Simulation summary

We ran HSE06 on r2SCAN geometries on an In atom (with a share of the trapped electrons; neighbours O at 2.12, 2.13, 2.24 and 2.57 Å; nearest metal In at 2.86 Å; 1.87 Å from the defect) at an O vacancy (charge 0; the missing O was bonded to 4 In; nearest metals In at 1.9 Å, In at 2.1 Å, In at 2.3 Å, In at 2.8 Å and In at 3.9 Å) in amorphous In2O3 (remark: such values missed their lab check, which had only other elements; a learned potential made the glass; the structure isn't a minimum in HSE06; it may ionize in a larger cell) and found that its ¹¹⁵In nuclear quadrupole coupling constant (C_Q) is -287 MHz and its electric-field-gradient (EFG) asymmetry η is 0.25. When an In atom (bonded to 6 O; 3.89 Å from the defect) at an O vacancy holding two H (charge 0; as two H on metals; the missing O was bonded to 2 In and 1 Zn; nearest metals Zn at 2.0 Å, In at 2.2 Å, In at 2.5 Å, Zn at 2.7 Å and In at 3.5 Å) in amorphous In-Zn oxide (In:Zn = 5:1) is calculated with r2SCAN (remark: such values missed their lab check, which had only other elements; a learned potential made the glass; includes a lasting rearrangement of the glass), the ¹¹⁵In nuclear quadrupole coupling constant (C_Q) is -193 MHz and the electric-field-gradient (EFG) asymmetry η is 0.86. When an In atom (bonded to 6 O; 2.99 Å from the defect) at interstitial H (charge +1; as a hydroxyl; nearest metals In at 2.7 Å, In at 2.7 Å, In at 2.8 Å, In at 2.9 Å and In at 3.0 Å) in amorphous In-Ga oxide (In:Ga = 3:1) is calculated with HSE06 on r2SCAN geometries (remark: such values missed their lab check, which had only other elements; a learned potential made the glass; includes a lasting rearrangement of the glass), the ¹¹⁵In nuclear quadrupole coupling constant (C_Q) is 327 MHz. We ran HSE06 on r2SCAN geometries on an In atom (bonded to 5 O; to 4 O without the defect; 2.66 Å from the defect) at interstitial H (charge -1; as a hydroxyl; nearest metals Zn at 2.5 Å, In at 2.7 Å, In at 2.8 Å, In at 3.0 Å and Zn at 3.1 Å) in amorphous In-Ga-Zn oxide (In:Ga:Zn = 2:1:2) (remark: such values missed their lab check, which had only other elements; a learned potential made the glass; metals trap two of the electrons, and in HSE06 such forms are almost never as stable as charge +1; includes a lasting rearrangement of the glass) and found that its ¹¹⁵In nuclear quadrupole coupling constant (C_Q) is 220 MHz.